DFT results

| Crystal | Symmetry | Method | Remark | Effective mass of electrons [m₀] |
|---|---|---|---|---|
| tetragonal RbNa2TaSe4 | No. 121 | PBEsol | - | 0.96 |
| half-Heusler TiIrAs | No. 216 | LDA | - | 0.19 |
| trigonal BaTaNbF6 | No. 149 | PBEsol | - | 0.29 |
| cubic Ba2InPO6 | No. 225 | HSE06 | - | 0.24 |
| KLaSe2 | P-3m1 | LDA | - | 0.84 |
| monoclinic CsLiMgS2 | No. 12 | r2SCAN | - | 0.38 |
| monoclinic ZnBr3 | No. 5 | HSE06 | doubtful | 1.88 |
| trigonal GaPSiS | No. 156 | r2SCAN+D3(BJ) | - | 0.45 |
| monoclinic CsK2Tl3I6 | No. 8 | AM05 | - | 0.39 |
| monoclinic B4NP2As | No. 6 | r2SCAN | doubtful | 0.50 |
| rhombohedral Y2CS | No. 160 | GLLB-SC | - | 0.35 |
| MgPb2Ge2S5 | R3m | HSE06 | - | 0.27 |